Formula  Functional  Remark  Result
tetragonal CuInS2 (103)/tetragonal CuAlSe2 (103) heterointerface, fit 4  HSE  not checked against measurements  band offset VBM(CuInS2) − VBM(CuAlSe2) -0.04 eV; band offset CBM(CuInS2) − CBM(CuAlSe2) -1.15 eV
junction between GaAs1−xSbx (x = 0.5) and AlAs1−xSbx (x = 0.4375) on InP(110)  HSE06 + spin-orbit coupling  -  band offset CBM(AlAs0.5625Sb0.4375) − CBM(GaAs0.5Sb0.5) 0.336 eV; band offset VBM(GaAs0.5Sb0.5) − VBM(AlAs0.5625Sb0.4375) 0.503 eV; theoretical band gap of GaAs0.5Sb0.5 0.726 eV; theoretical band gap of AlAs0.5625Sb0.4375 1.565 eV
zinc-blende ZnTe (100)/cubic CdS (100) heterointerface, fit 2  r2SCAN+rVV10 with dielectric-dependent hybrid r2SCAN band edges  this method missed its lab check  band offset CBM(ZnTe) − CBM(CdS) 1.20 eV
fcc Cu (110)/orthorhombic Al2TiO5 (010)  r2SCAN+rVV10  this method failed a lab check: work of separation  W_sep 1.08 J/m2
MgCO3 (10−14)–RuAl (110) interface  r2SCAN+rVV10  -  equilibrium interfacial distance d0 2.27 Å
orthorhombic Cu2SnTe3 (010)/orthorhombic SrCaSi (100)  r2SCAN+rVV10  -  minimum atom–atom distance between film and substrate 2.29 Å; interfacial dipole 2.25 eV
CuAu(101) on Hf-ended SrHfO3(010) (orthorhombic perovskite structure)  r2SCAN+rVV10  -  equilibrium interfacial distance d0 2.20 Å
cubic TiC (100) contact on cubic ZnGa2O4 (100)  r2SCAN+rVV10 with HSE06 band edges  this method failed a lab check: a barrier's change between two metals on one substrate  n-type SBH 0.02 eV; p-type SBH 4.40 eV
P63/mmc Ho(10-10) on I4mm Pb2ZrTiO6(110) [perovskite (100)]  r2SCAN+rVV10 with HSE06 band edges  this method failed a lab check: a barrier's change between two metals on one substrate; 4f levels left out  p-type SBH 2.96 eV
cubic BN (111)B/orthorhombic PbCl2 (001)  r2SCAN+rVV10  -  W_sep 0.76 J/m2; minimum atom–atom distance between film and substrate 1.82 Å; interfacial dipole 1.02 eV
amorphous La0.9Y0.1O1.09N0.27 on 4H-SiC  r²SCAN  a learned potential made the glass  dielectric film density 5.736 g cm⁻³; electronic dielectric constant of the gate insulator 4.668
film of a-Hf0.7Y0.3O1.85 on GaN  dielectric-dependent PBE0  a learned potential made the glass  theoretical band-gap energy of the gate insulator 6.188 eV